Simulation summary

Calculations on substitutional Si on the Hf site neighboring a Li interstitial defect in m-HfO2 (charge 0, spin 1/2, about C1 symmetry, nucleus: O with 1 Si at 1.67 Å and 2 Hf at 2.14 to 2.15 Å, 1.67 Å from the atom with the most spin) with PBEsol on HSE06 geometries (remark: this charge is never the stable one) yield a ¹⁷O isotropic hyperfine coupling constant of -25.2 MHz, an anisotropic part b of the ¹⁷O hyperfine interaction (A∥ = a_iso + 2b) of -8.34 MHz, an e²qQ/h for ¹⁷O of 2.44 MHz and an atomic spin population (Voronoi partitioning) of 0.050 electrons.